crystal, space group, method, result
Hf4InGaO2, P-6m2, DFT-HSE06, lowest optical phonon frequency at Γ (imaginary shown as negative) 53.24 cm⁻¹
Sn5GeSi3C, Cm, DFT-r2SCAN, cell volume per atom 24.9 Å3/atom